DFT-PBEsol run on MnNi2 [I41/amd], (001) surface, 16.2 Å film finished: total magnetic moment per atom = 1.45 μ_B/atom
HSE06+D3(BJ) run on PuBr₃ [Cmcm, #63], freestanding sheet, 1 layer finished: total magnetic moment per atom = 1.25 μ_B/atom
HISS run on ferropseudobrookite (Ti₂FeO₅), (0 0 1) surface plane, 10.0 Å film finished: total magnetic moment per atom = 0.50 μ_B/atom
hybrid DFT (HSE06) run on NiCo₂Fe [R3m, #160] finished: total magnetic moment per atom = 1.88 μ_B/atom
vdW-DF run on Sr3MnN3 [P63/m], (0001) surface, 7.8 Å film finished: total magnetic moment per atom = 0.10 μ_B/atom
hybrid DFT (HSE06) run on NiCoRhIr (112̄0) [R3m, #160], 6.6 Å film finished: total magnetic moment per atom = 0.97 μ_B/atom
DFT (r2SCAN) run on InPd₆Gd₂ [P3̄m1, #164] finished: total magnetic moment per atom = 1.60 μ_B/atom
WC run on Ni₃CoFe₂ (0 1 0) [Cmmm, #65], 10.4 Å film finished: total magnetic moment per atom = 1.55 μ_B/atom